DFT results

[DFT-r2SCAN] Mg3GaN in Pm-3m, (210) surface: E_surf = 1.16 J m-2